Calculated properties

When Hf(CN2)2 in Pbcn is calculated with r2SCANh, the E_f is -0.63 eV atom⁻¹.